Computed values

DFT-r2SCAN predicts that Ta16AlGa [C2/m] has a shortest distance from Al to its first shell of neighbours of 2.837 Å and a longest distance from Al to its first shell of neighbours of 3.415 Å.